We ran PBEsol on ordered Cd<sub>0.5</sub>Zn<sub>0.5</sub>Se<sub>0.5</sub>Te<sub>0.5</sub> (R3m) and found that its elastic stiffness coefficient c<sub>33</sub> is 88.86 GPa, its elastic stiffness coefficient c<sub>44</sub> is 16.72 GPa, its Poisson's ratio (Hill) is 0.331, its polycrystalline P-wave velocity is 3.692 km/s, its aggregate shear-wave velocity V<sub>S</sub> is 1.855 km/s and its elastic Debye temperature θ<sub>D</sub> is 203.9 K. We ran PBEsol+D3(BJ) on NaLiH<sub>4</sub>O<sub>2</sub>BrI (Pm) and found that its computed E<sub>g</sub> (direct) is 4.081 eV. We ran WC on TaRu5Al4 (P4/mmm) and found that its mean atomic volume is 13.8 Å3/atom. When Ni<sub>6</sub>Au<sub>3</sub>Zn<sub>2</sub>Cu (C2/m) is calculated with PBEsol, the mixing energy relative to Ni<sub>2</sub>AuZn and Ni<sub>2</sub>AuCu in the P4/mmm structure is 7.019 meV per atom, the Poisson's ratio (Hill) is 0.349, the polycrystalline P-wave velocity is 4.675 km/s, the aggregate shear-wave velocity V<sub>S</sub> is 2.252 km/s and the elastic Debye temperature θ<sub>D</sub> is 324.5 K. When Be<sub>4</sub>Se<sub>3</sub>O (Amm2) is calculated with r2SCAN, the lowest zone-center optical phonon frequency (negative if imaginary) is -388.3 cm^-1, the mean high-frequency relative permittivity is 5.211 and the mean long-wavelength refractive index is 2.283. When CaSb<sub>2</sub>S<sub>3</sub>O (Cm) is calculated with vdW-DF2 (remark: doubtful: it relaxed to a cell whose proportions differ from the given one's by over 8%), the computed energy band gap is 1.34 eV. When Zr2Mo3Ir (R-3m) (+4.5% shear strain between [11-20] and [1-100]) is calculated with r2SCAN, the mean nearest-neighbour (NN) spacing is 2.732 Å, the distance from zirconium to the closest atom in its first coordination shell is 2.988 Å and the d<sub>max</sub> from Zr to its first coordination shell is 3.447 Å. We ran HLE17 on FrCsPtH<sub>2</sub> (Cmcm) (remark: doubtful) and found that its hole effective mass m<sub>h</sub>* harmonically averaged over directions is 1.605 mₑ. We ran PBEsol on SrAuSn (P6<sub>3</sub>/mmc) (same cell size and shape as BaAuSn) and found that its near-Fermi-level density of states (DOS, window half-width ≈ 0.2 eV) is 0.834 states/eV per atom, its direction-averaged Drude plasma frequency is 4.391 eV, its intraband plasma energy for polarisation parallel to the basal plane is 5.139 eV, its Drude ħω_p (c-axis component) is 2.241 eV, its ⟨ρλ⟩ (orientational average) is 14.45 10⁻¹⁶ Ω m² and its in-plane ρλ product is 11.72 10⁻¹⁶ Ω m². We ran PBEsol0 on RbH2I (Pmmn) and found that its computed E<sub>g</sub> (direct) is 6.210 eV. We ran r²SCAN+rVV10 on YSc2GaN4 (Pmm2) and found that its mean atomic volume is 14.4 Å3/atom. When Cs<sub>2</sub>PbClBr<sub>5</sub> (I4mm) is calculated with PBEsol, the formation enthalpy is -1.29 eV atom⁻¹. When CaLaAgSeTe<sub>2</sub> (Cmcm) is calculated with LDA, the hole effective mass m<sub>h</sub>* harmonically averaged over directions is 0.482 mₑ. We ran r2SCAN on ZrZnCu (P-6m2) (remark: doubtful) and found that its intraband plasma energy for polarisation parallel to the basal plane is 3.267 eV. We ran BEEF-vdW on HfZr2VN4 (Pmmm) (remark: doubtful) and found that its formation enthalpy is -1.44 eV atom⁻¹. We ran HSEsol on Nb<sub>6</sub>TaZn (I4/mmm) and found that its mean atomic volume is 17.2 Å3/atom.